As4S4 (C2/c), (101) surface; r²SCAN+rVV10; specific surface energy: 0.18 J m-2
Ag$_8$Ru$_8$O$_{27}$ (Pm); r²SCAN; ρ$_{calc}$: 6.82 g cm⁻³; energy above the convex hull of competing phases: 23 meV atom⁻¹; cohesive energy per atom: 4.22 eV atom⁻¹; density of states at the Fermi energy: 0.34 per eV per atom
Hf$_9$N$_{10}$H$_2$ (P$\bar{1}$); r²SCAN; shear modulus G: 150 GPa; elastic modulus: 371 GPa
h-magnesium oxide (P6$_3$/mmc); HSE06 with spin-orbit coupling where it matters, at 300 K; electron density-of-states effective mass (HSE06): 0.38 m_0
Mg$_3$CoO$_4$ (Pm$\bar{3}$m); r²SCAN+U+rVV10; maximum local magnetic moment: 2.56 Bohr magnetons; μ$_{0M}$: 0.00 T; FM stabilisation energy against the most favourable competing order: -93 meV per magnetic atom
Ge3Sb2O9 (P63/m); HSEsol; formation energy per atom: -1.61 eV atom⁻¹
K$_2$CaOsO$_6$ (Fm$\bar{3}$m); r²SCAN+U; formation energy per atom: -1.81 eV atom⁻¹
Na$_2$Ga$_2$ThSi$_3$O$_{12}$ (I4$_1$/acd); r²SCAN; bulk elastic modulus: 159 GPa
Zr$_5$Ta$_4$C$_5$N$_4$ (R$\bar{3}$m); r²SCAN; shear modulus G: 185 GPa; elastic modulus: 456 GPa
GeS2 (P-3c1); HSE06; calculated lowest direct bandgap: 1.62 eV
W$_{10}$Sb$_3$Se$_{17}$ (Pm); r²SCAN+rVV10; volume per atom: 21.2 Å³ per atom
NbO(AsO4) (P4/n); r²SCAN+rVV10; shear modulus G: 58 GPa; elastic modulus: 135 GPa
LaPd$_5$ (0001) surface (P6/mmm); r²SCAN; specific surface energy: 1.52 J m-2
orthorhombic nickel germanide (011) surface, nonmagnetic calculation; r²SCAN; vacuum work function: 4.74 eV
Ti$_8$N$_8$Te (Cmmm), nonmagnetic calculation; r²SCAN; volume per atom: 12.3 Å³ per atom
Ta7O13N3 (R3m); HSE06; net magnetization: 0.00 Bohr magnetons per atom